Computed values

Within DFT-r2SCAN, BiSb7 (R3m) is found to have a mixing enthalpy (reference states: Bi and Sb, both in space group R3̄m) of 0.626 meV/atom.